Relaxed structures from a DFT study of EtSH adsorbed on GaN(0001), with H on three in four of the top Ga atoms

They can include metastable forms and reference structures, such as a clean host or a free molecule. Learned potentials proposed many of the starting structures, and made any amorphous part.

A slab (C2Ga48H24N48S), relaxed in r2SCAN+rVV10 with the first 57 atoms held:
123
Lattice="11.0056 0 0 -5.5028 9.5311 0 0 0 32" pbc="T T F"
H 1.828 0.011 5
H -0.904 1.589 5
H 1.828 3.166 5
H 7.331 3.188 5
H 4.598 4.766 5
H 7.331 6.343 5
H 1.828 6.365 5
H -0.904 7.943 5
H 1.828 9.52 5
N 7.339 0.003 6.02
N 4.586 1.589 5.953
N 10.085 1.589 6.02
N 1.836 3.18 6.02
N 7.339 3.174 6.02
N -0.917 4.766 5.953
N 4.582 4.766 6.02
N -3.667 6.357 6.02
N 1.836 6.351 6.02
N -0.921 7.943 6.02
N 4.586 7.943 5.953
N -3.667 9.528 6.02
Ga 3.708 0.068 6.603
Ga 0.917 1.589 6.64
Ga 6.341 1.589 6.603
Ga 3.708 3.109 6.603
Ga -1.795 3.245 6.603
Ga 0.839 4.766 6.603
Ga 6.42 4.766 6.64
Ga -1.795 6.286 6.603
Ga 3.708 6.422 6.603
Ga 0.917 7.943 6.64
Ga 6.341 7.943 6.603
Ga 3.708 9.463 6.603
N 3.668 0 8.559
N 9.171 0 8.559
N 0.917 1.589 8.559
N 6.42 1.589 8.559
N -1.834 3.177 8.559
N 3.668 3.177 8.559
N 0.917 4.766 8.559
N 6.42 4.766 8.559
N -1.834 6.354 8.559
N 3.668 6.354 8.559
N -4.586 7.943 8.559
N 0.917 7.943 8.559
Ga 1.834 0 9.197
Ga 7.337 0 9.197
Ga -0.917 1.589 9.197
Ga 4.586 1.589 9.197
Ga 1.834 3.177 9.197
Ga 7.337 3.177 9.197
Ga -0.917 4.766 9.197
Ga 4.586 4.766 9.197
Ga -3.668 6.354 9.197
Ga 1.834 6.354 9.197
Ga -0.917 7.943 9.197
Ga 4.586 7.943 9.197
N 1.829 0.007 11.133
N -0.913 1.597 11.137
N 1.826 3.175 11.135
N 7.341 3.185 11.135
N -0.917 4.765 11.149
N 4.594 4.767 11.131
N -3.663 6.347 11.136
N 1.826 6.353 11.136
N -0.913 7.936 11.136
N 1.833 9.522 11.131
N 4.584 1.588 11.161
N 4.586 7.944 11.166
Ga 9.16 0.031 11.773
Ga 0.915 1.592 11.822
Ga 6.451 1.589 11.761
Ga -1.835 3.178 11.804
Ga 3.651 3.204 11.766
Ga 0.919 4.763 11.804
Ga 6.423 4.767 11.817
Ga 3.65 6.329 11.769
Ga -1.833 6.353 11.802
Ga -4.554 7.939 11.77
Ga 0.917 7.939 11.816
Ga -1.849 9.503 11.767
N 9.159 0.022 13.739
N 0.915 1.588 13.736
N 6.441 1.576 13.716
N 3.665 3.202 13.724
N 9.16 3.17 13.75
N 0.929 4.76 13.743
N 6.421 4.768 13.731
N 3.659 6.332 13.731
N -1.836 6.362 13.745
N -4.561 7.944 13.733
N 0.918 7.942 13.73
N -1.853 9.514 13.731
Ga 4.586 1.59 13.992
Ga 4.586 7.943 13.999
Ga -0.918 4.76 14.287
Ga 1.817 0.024 14.485
Ga -0.9 1.599 14.476
Ga 1.83 3.162 14.474
Ga 7.321 3.185 14.455
Ga 4.614 4.766 14.481
Ga 7.335 6.337 14.464
Ga 1.822 6.363 14.463
Ga -0.901 7.943 14.45
Ga 1.819 9.508 14.48
H 7.331 0.012 16.032
H -0.917 1.61 16.035
H 1.895 3.138 16.023
H 7.242 3.112 16
H 4.585 4.771 16.033
H -3.672 6.371 16.023
H 1.834 6.371 16.02
H -0.915 7.967 16.017
H -3.665 9.515 16.036
S -0.592 4.854 16.731
H -0.804 6.195 16.758
H 8.076 4.763 17.308
H 8.949 3.264 17.645
C -2.027 4.348 17.748
C -1.821 4.79 19.184
H -1.782 5.877 19.262
H -0.903 4.379 19.603
H 8.344 4.439 19.786

A slab (C2Ga48H24N48S), relaxed in r2SCAN+rVV10 with the first 57 atoms held:
123
Lattice="11.0056 0 0 -5.5028 9.5311 0 0 0 32" pbc="T T F"
H 1.828 0.011 5
H -0.904 1.589 5
H 1.828 3.166 5
H 7.331 3.188 5
H 4.598 4.766 5
H 7.331 6.343 5
H 1.828 6.365 5
H -0.904 7.943 5
H 1.828 9.52 5
N 7.339 0.003 6.02
N 4.586 1.589 5.953
N 10.085 1.589 6.02
N 1.836 3.18 6.02
N 7.339 3.174 6.02
N -0.917 4.766 5.953
N 4.582 4.766 6.02
N -3.667 6.357 6.02
N 1.836 6.351 6.02
N -0.921 7.943 6.02
N 4.586 7.943 5.953
N -3.667 9.528 6.02
Ga 3.708 0.068 6.603
Ga 0.917 1.589 6.64
Ga 6.341 1.589 6.603
Ga 3.708 3.109 6.603
Ga -1.795 3.245 6.603
Ga 0.839 4.766 6.603
Ga 6.42 4.766 6.64
Ga -1.795 6.286 6.603
Ga 3.708 6.422 6.603
Ga 0.917 7.943 6.64
Ga 6.341 7.943 6.603
Ga 3.708 9.463 6.603
N 3.668 0 8.559
N 9.171 0 8.559
N 0.917 1.589 8.559
N 6.42 1.589 8.559
N -1.834 3.177 8.559
N 3.668 3.177 8.559
N 0.917 4.766 8.559
N 6.42 4.766 8.559
N -1.834 6.354 8.559
N 3.668 6.354 8.559
N -4.586 7.943 8.559
N 0.917 7.943 8.559
Ga 1.834 0 9.197
Ga 7.337 0 9.197
Ga -0.917 1.589 9.197
Ga 4.586 1.589 9.197
Ga 1.834 3.177 9.197
Ga 7.337 3.177 9.197
Ga -0.917 4.766 9.197
Ga 4.586 4.766 9.197
Ga -3.668 6.354 9.197
Ga 1.834 6.354 9.197
Ga -0.917 7.943 9.197
Ga 4.586 7.943 9.197
N 1.838 0.008 11.135
N -0.909 1.59 11.131
N 4.586 1.588 11.148
N 1.839 3.171 11.136
N 7.328 3.177 11.136
N 4.59 4.759 11.136
N 7.336 6.346 11.131
N 1.829 6.362 11.132
N -0.913 7.952 11.137
N 1.826 9.53 11.135
N -0.918 4.767 11.166
N 4.584 7.942 11.161
Ga 3.667 0.001 11.804
Ga 9.153 0.027 11.766
Ga 0.92 1.59 11.817
Ga 6.421 1.586 11.804
Ga 3.67 3.176 11.802
Ga 9.152 3.152 11.769
Ga 0.948 4.763 11.77
Ga 6.42 4.763 11.816
Ga 3.654 6.326 11.766
Ga -1.846 6.385 11.773
Ga -4.555 7.943 11.761
Ga 0.915 7.946 11.822
N 9.167 0.025 13.725
N 0.918 1.591 13.731
N 6.431 1.583 13.743
N 3.666 3.186 13.745
N 9.162 3.156 13.731
N 0.941 4.769 13.732
N 6.42 4.766 13.73
N 3.65 6.338 13.731
N -1.847 6.377 13.739
N -4.564 7.931 13.717
N 0.915 7.943 13.736
N -1.846 9.524 13.749
Ga -0.917 4.767 13.999
Ga 4.585 7.945 13.992
Ga 4.583 1.583 14.287
Ga 4.602 4.767 14.45
Ga 1.818 0.009 14.455
Ga -0.889 1.589 14.481
Ga 1.832 3.161 14.463
Ga 7.325 3.186 14.463
Ga 7.322 6.332 14.481
Ga 1.816 6.379 14.485
Ga -0.9 7.954 14.477
Ga 1.829 9.517 14.474
H -0.917 1.594 16.033
H 1.826 3.201 16.021
H 7.338 3.194 16.02
H 4.588 4.79 16.016
H 1.837 6.338 16.036
H -3.675 6.366 16.032
H -0.918 7.966 16.036
H -3.76 9.465 16.001
H 1.895 9.494 16.023
S 4.906 1.682 16.732
H 4.716 3.026 16.746
H 2.558 1.606 17.278
H 3.433 0.127 17.692
C 3.457 1.215 17.748
C 3.639 1.721 19.165
H 3.668 2.811 19.194
H 4.554 1.338 19.616
H 2.792 1.392 19.771
